Within r2SCAN+rVV10, CaWO4 in I41/a is found to have an ω_max(Γ) without LO-TO splitting of 927 1/cm, a frequency of the most intense Raman mode in the 120–400 cm⁻¹ range of 336 1/cm, a dS/dΩ of the strongest Raman line within 120–400 cm⁻¹ of 138.4 10⁻⁹ per cm and steradian, a differential Raman cross-section per unit volume summed over all non-LO lines between 120 and 400 cm⁻¹ of 358.7 10⁻⁹ per cm and steradian and a fraction of the full spectrum's integrated Raman intensity due to the strongest line from 120 to 400 cm⁻¹ of 15 %. When it is measured, the highest zone-centre phonon is 912 cm⁻¹ (scheelite, single crystal, Raman, Ag mode).
Within r²SCAN, LaReH₉ (lanthanum rhenium hydride) in #187 is found to have an ω_max(Γ) without LO-TO splitting of 1964 1/cm, a minimum optical vibrational frequency of 103 1/cm and a vibrational frequency of hydrogen moving in phase with its own copies of 1237 1/cm.
BaAuSn₃ intermetallic in #107 was studied in r²SCAN, where its ω_max(Γ) without LO-TO splitting equals 163 1/cm, its minimum optical vibrational frequency equals 50 1/cm and its vibrational frequency of barium moving in phase with its own copies equals 66 1/cm.
CuTi₂N₃ (copper titanium nitride) in #166 was studied in r²SCAN, where its ω_max(Γ) without LO-TO splitting equals 754 1/cm, its minimum optical vibrational frequency equals 96 1/cm and its rms vibrational wavenumber equals 393 1/cm.
Cs₂HfCl₆ (cesium hafnium chloride) in #164 was studied in r2SCAN+rVV10, where its ω_max(Γ) without LO-TO splitting equals 332 1/cm, its frequency of the most intense Raman mode in the 120–400 cm⁻¹ range equals 165 1/cm, its dS/dΩ of the strongest Raman line within 120–400 cm⁻¹ equals 108.5 10⁻⁹ per cm and steradian, its differential Raman cross-section per unit volume summed over all non-LO lines between 120 and 400 cm⁻¹ equals 288.8 10⁻⁹ per cm and steradian and its fraction of the full spectrum's integrated Raman intensity due to the strongest line from 120 to 400 cm⁻¹ equals 31 %.
ordered Na₀.₅Li₀.₅ScO₂ in #166 was studied in r²SCAN, where its ω_max(Γ) without LO-TO splitting equals 640 1/cm, its frequency of the most intense Raman mode in the 120–400 cm⁻¹ range equals 393 1/cm, its dS/dΩ of the strongest Raman line within 120–400 cm⁻¹ equals 134.1 10⁻⁹ per cm and steradian, its differential Raman cross-section per unit volume summed over all non-LO lines between 120 and 400 cm⁻¹ equals 136.3 10⁻⁹ per cm and steradian and its fraction of the full spectrum's integrated Raman intensity due to the strongest line from 120 to 400 cm⁻¹ equals 70 %.
SrCuSi (strontium copper silicide) in #194 was studied in r²SCAN, where its ω_max(Γ) without LO-TO splitting equals 302 1/cm, its minimum optical vibrational frequency equals 85 1/cm and its vibrational frequency of strontium moving in phase with its own copies equals 98 1/cm.
Within r²SCAN, LiAg₂AlF₆ (lithium silver aluminum fluoride) in #225 is found to have an ω_max(Γ) without LO-TO splitting of 588 1/cm.
Rb2BaNb2O7 in C2/m was studied in r²SCAN, where its ω_max(Γ) without LO-TO splitting equals 811 1/cm, its frequency of the most intense Raman mode in the 120–400 cm⁻¹ range equals 187 1/cm, its dS/dΩ of the strongest Raman line within 120–400 cm⁻¹ equals 1345.5 10⁻⁹ per cm and steradian, its differential Raman cross-section per unit volume summed over all non-LO lines between 120 and 400 cm⁻¹ equals 2042.7 10⁻⁹ per cm and steradian and its fraction of the full spectrum's integrated Raman intensity due to the strongest line from 120 to 400 cm⁻¹ equals 24 %.
Within r²SCAN, NaBaNiH₃ (sodium barium nickel hydride) in #194 is found to have an ω_max(Γ) without LO-TO splitting of 1669 1/cm, a position of the strongest IR band of 1531 1/cm, a ratio of strongest-line to total infrared intensity (I_max/I_tot) of 37 %, an IR intensity of the strongest mode of 1246 km/mol per formula unit and a total IR intensity per unit volume of 38.62 km/mol per Å³.
Within r²SCAN, CsBa2Al2H11 in I4/mmm is found to have an ω_max(Γ) without LO-TO splitting of 1770 1/cm, a position of the strongest IR band of 806 1/cm, a ratio of strongest-line to total infrared intensity (I_max/I_tot) of 34 %, an IR intensity of the strongest mode of 10178 km/mol per formula unit and a total IR intensity per unit volume of 124.22 km/mol per Å³.
Within r²SCAN, KLiSe in P4/nmm is found to have an ω_max(Γ) without LO-TO splitting of 372 1/cm, a Raman shift of the most intense peak of 135 1/cm, a Raman efficiency of the most intense line above 50 cm⁻¹ of 36.6 10⁻⁹ per cm and steradian, a combined scattering efficiency of all Raman peaks above 50 cm⁻¹ (longitudinal optical phonons omitted) of 114.1 10⁻⁹ per cm and steradian and an integrated intensity of the strongest Raman peak relative to the total above 50 cm⁻¹ (LO modes excluded) of 32 %.